r²SCAN run on BiBa₃O (R-3m), Si_Bi defect, 1 in 7 finished: density of states within about 0.4 eV of the Fermi level = 0.479 states/eV per atom
HSE06 run on C14 Laves phase BaNa₂, In_Na defect (site 1 of 2), 1 in 24 finished: substitution energy = -0.59 eV
r²SCAN+SOC run on NbTa₄ (I4/m) finished: density of states within about 0.4 eV of the Fermi level = 1.298 states/eV per atom
PET-MAD-S 1.6 (machine-learned potential) run on SnCuPd (I4/mmm) finished: bulk modulus = 110 GPa
HSEsol run on CdHg5Te6 (P31m) finished: volume = 33.9 Å³/atom
MS0 run on Mg₂Ca₆O (Fm-3m), Cl_O defect, 1 in 4 finished: density of states within about 0.4 eV of the Fermi level = 0.621 states/eV per atom
r²SCAN+SOC run on Ni5Sn7 (I4mm), Bi substituting for Sn (site 3 of 3), 1 in 21 finished: density of states within about 0.4 eV of the Fermi level = 0.435 states/eV per atom
HISS run on In2SiS2Se (P-1) finished: calculated smallest direct gap = 2.183 eV, hole mass (harmonic mean over directions) = 0.667 m_e
r²SCAN run on Sn₃CuBa (I4mm) finished: calculated band gap = 0.00 eV
AM05 run on InAg₂Au₂ (R3m), neutral Au_Ag defect (next to 9 Ag and 3 Au), 35-atom cell finished: density of states within about 0.4 eV of the Fermi level = 0.317 states/eV per atom
HSE06 run on NbTi₃C₂N₂ (R3m), (11-20) facet, 4.6 Å film (remark: doubtful: it includes the strain energy of another functional's geometry) finished: surface energy = 3.40 J/m2
rVV10 run on LaBaNO (Pmc2₁) (remark: doubtful: it relaxed to a cell whose proportions differ from the given one's by over 8%) finished: formation energy = -2.03 eV/atom